Simulation summary

formula & symmetry & system & method & remark & binding energy Eb ((Al_Hf–Ti_Hf)^{-8} formed from Al_Hf^{-1} + Ti_Hf^{-2} + 5 e⁻, isolated defects minus complex) [eV] \\
\hline
o-HfO2 & Pca21, orthorhombic & pair made of a Ti substitutional on Hf and an Al substitutional on Hf & HSE & Al_Hf–Ti_Hf(-8) may not be converged; some electrons of Al_Hf–Ti_Hf(-8) may be the host's own & 0.31 \\